With DFT (r2SCAN), we obtain for chromium impurity at the CSL Σ5 (210)[001] symmetric tilt boundary in fcc rhodium (A = 0.81 nm² per solute) (remark: this method missed its lab check) a segregation energy at the preferred site with respect to the substitutional position in bulk Rh (negative = exothermic) of -0.09 eV.
Calculations on Ta at the Rh(111)/TiN(111) coincidence interface with Ti-terminated TiN (area per solute 1.00 nm², supercell with 16:13 surface cells, rotation angle 13.9°, in-plane strains in TiN of -0.4% and -0.4%) with DFT (r2SCAN) (remark: not checked against measurements; an idealized interface, with no sites tried inside the TiN) yield a segregation energy at the preferred site with respect to the substitutional position in bulk Rh (negative = exothermic) of 0.21 eV.